crystal, theory, remark, result
amorphous Si48Sr47Ti5 oxynitride with 39% N, DFT-r2SCAN, a learned potential made the glass, energy of formation per atom -2.370 eV per atom
amorphous Ge7S85Te8, r2SCAN with HSE06's shift, a learned potential made the glass, index of refraction (n) for 1550 nm light 2.202